{"formula": "polar orthorhombic HfO2", "sg": "Pca21, orthorhombic", "case": "substitutional N impurity at the O site, on the O site with 3 Hf neighbours at a mean 2.10 Å, net spin 1 μB at charge 0 and 0 μB at charge -1, in a metastable form at charge -1", "xc": "DD-r2SCAN", "remark": "such barriers missed their lab check, and real ones can be far lower", "classical capture barrier from the configuration-coordinate curves (electron capture at charge 0) [eV]": 1.72, "Marcus capture barrier (electron capture at charge 0) [eV]": 1.54, "classical capture barrier from the configuration-coordinate curves (hole capture at charge -1) [eV]": 0.55, "Marcus capture barrier (hole capture at charge -1) [eV]": 0.49}